Computed values

formula & space group & case & method & remark & result \\
\hline
Cu2Mn3GaO8 & P43212 & - & DFT-HSE06 & - & calculated minimum vertical gap between the valence and conduction bands 1.32 eV \\
La3TiO6 & Cmc21 & - & DFT-HSE06 & - & calculated minimum vertical gap between the valence and conduction bands 1.65 eV; crystallographic density D$_x$ 5.81 g/cm^3; energy above the convex hull of competing phases 68 meV/atom \\
O$_7$Sb$_2$Zr$_2$ & P4$_2$/ncm & - & DFT-HSE06 & - & calculated minimum vertical gap between the valence and conduction bands 2.20 eV; calculated E$_g$^SOC 2.20 eV \\
Be$_6$P$_2$SSi & P$\bar{4}$m2 & - & DFT-HSE06 & - & calculated minimum vertical gap between the valence and conduction bands 0.83 eV \\
AsBa$_2$N$_3$ & Cmcm & - & DFT-HSE06 & - & calculated minimum vertical gap between the valence and conduction bands 2.89 eV \\
K$_3$NbTe$_4$ & I$\bar{4}$3m & - & r²SCAN+rVV10 & - & calculated minimum vertical gap between the valence and conduction bands 1.17 eV \\
NO$_4$Zr & P$\bar{1}$ & - & r²SCAN+rVV10 & - & calculated minimum vertical gap between the valence and conduction bands 1.96 eV \\
BO$_3$Y & P2$_1$ & - & DFT-HSE06 & - & calculated minimum vertical gap between the valence and conduction bands 6.88 eV \\
FeGa$_2$O$_{12}$Pr$_2$ReSr$_2$ & C2/c & - & DFT-HSE06 & 4f levels left out & calculated minimum vertical gap between the valence and conduction bands 1.57 eV \\
BaK$_2$O$_3$Sr & P2$_1$/m & treated as non-magnetic & DFT-r2SCAN & - & calculated minimum vertical gap between the valence and conduction bands 0.70 eV \\
O$_7$PdS$_2$ & P2$_1$/c & - & DFT-HSE06 & - & calculated minimum vertical gap between the valence and conduction bands 2.09 eV; calculated E$_g$^SOC 2.10 eV \\
Fe3ScO6 & R32 & - & DFT-HSE06 & - & calculated minimum vertical gap between the valence and conduction bands 3.56 eV; crystallographic density D$_x$ 4.90 g/cm^3; energy above the convex hull of competing phases 32 meV/atom \\